We ran LAK on r2SCAN geometries on an O atom (bonded to 2 In and 2 Zn at 1.90 to 2.34 Å) in a-InGaZnO₄ at a low density of 5.24 g/cm³ (quenched structure 8, no defects) (remark: such values missed their lab check; a learned potential made the glass) and found that its NQCC C_Q for ¹⁷O is -2.88 MHz.